Simulation summary

Task: estimate the DFT (PBEsol) result for tetragonal rutile SnO2 (at a pressure of 6 GPa).
Answer: enthalpy difference with respect to the P6222 structure -840.0 meV per atom